DFT results

- tetragonal In$_{4}$Se$_{5}$S in I$\bar{4}$m2, Cu interstitial: r²SCAN (remark: may include the filling of a band) binding energy of a single interstitial Cu atom 0.01 eV
- hexagonal NaTi$_{5}$O$_{4}$ in P6$_{3}$mc: r2SCAN+rVV10 mass density 4.78 g/cm^3, energy relative to the most stable decomposition products 27 meV/atom, atomisation energy per atom 6.02 eV per atom, electronic density of states at the Fermi level N(E$_{F}$) 0.21 per eV per atom
- Cr2MoO6 in P321: r2SCAN+U enthalpy of formation -2.13 eV per atom
- monoclinic Mo$_{5}$Re in P2$_{1}$/m, slab: large: r²SCAN DFT-r2SCAN H$_{2}$O adsorption energy -0.74 eV, DFT-r2SCAN NH$_{3}$ adsorption energy -1.15 eV, ΔE$_{ad}$(H$_{2}$O) − ΔE$_{ad}$(NH$_{3}$) from DFT with r²SCAN 0.42 eV
- rock-salt SnTe in Fm-3m: r2SCAN+rVV10 magnetic moment 0.00 μ_B/atom
- trigonal RhPt$_{2}$ in P$\bar{3}$m1, (0001)-oriented surface, slab: large: RPBE adsorption energy of atomic oxygen at the GGA-RPBE level 1.71 eV, RPBE adsorption energy of OH 1.05 eV, DFT-RPBE adsorption energy of atomic oxygen minus that of OH 0.66 eV
- ε-Ti$_{2}$N in P4$_{2}$/mnm, neutral missing N atom: r²SCAN ΔM$_{tot}$ per vacancy 0.00 μ_B
- hexagonal BaPtGe in P$\bar{6}$m2: r²SCAN bulk modulus B$_{0}$ 69 GPa
- orthorhombic Y$_{3}$Ge$_{8}$ in Immm, (116)-oriented surface: r²SCAN E$_{vac}$ − E$_{F}$ 3.89 eV
- LiCuGa2S4 in I-42m: r²SCAN magnetic moment 0.00 μ_B/atom
- rhombohedral PbZrO$_{3}$ in R3c: r²SCAN enthalpy of formation -2.71 eV per atom
- tetragonal Pb$_{2}$TiO$_{4}$ in P4$_{2}$/mbc: HSE06 calculated smallest direct gap 2.79 eV, bandgap calculated with spin–orbit coupling (SOC) 2.57 eV
- NbCoSn half-Heusler: r²SCAN mass density 8.62 g/cm^3, energy relative to the most stable decomposition products -157 meV/atom, atomisation energy per atom 5.11 eV per atom [observed: density 8.54 g/cm³ (MgAgAs type, X-ray density)]
- monoclinic VP$_{2}$O$_{6}$ in C2/c: r²SCAN mass density 3.33 g/cm^3, energy relative to the most stable decomposition products 40 meV/atom, atomisation energy per atom 5.53 eV per atom
- triclinic La$_{3}$MnW$_{5}$ReO$_{24}$ in P1: HSEsol (remark: the magnetic order is undecided) magnetic moment 0.15 μ_B/atom
- CaFe4Pt2 in P42/mnm, (211) surface: r²SCAN E$_{vac}$ − E$_{F}$ 3.94 eV